Calculated properties

YHfPd2 in P4/mmm by DFT (r2SCAN) => average Bader charge of Y 1.60 e, average Bader charge of Hf 1.69 e, average Bader charge of Pd -1.65 e
Ba$_{2}$In$_{3}$Ga$_{4}$Sn in P$\bar{4}$m2 by DFT (r2SCAN) => ε″ (interband, 3 eV) 15, ε″ (interband, 5 eV) 4.7
CuInHfTe$_{3}$ in Cmcm by hybrid DFT (HSE06) => calculated min. direct gap 0.45 eV, calculated SOC-corrected band gap 0.26 eV, calculated smallest direct gap including spin–orbit coupling (SOC) 0.26 eV
Tl$_{2}$AgNbS$_{4}$ in Fddd by r2SCAN+rVV10 => conduction-band density-of-states effective mass 1.6 m₀, effective conduction band density of states (300 K) 5.1e+19 cm^-3, spacing of the two lowest CBs 0.10 eV, hole effective mass 0.86 m₀, valence band DOS mass 1.4 m₀, hole effective density of states (Nv) at 300 K 4.2e+19 cm^-3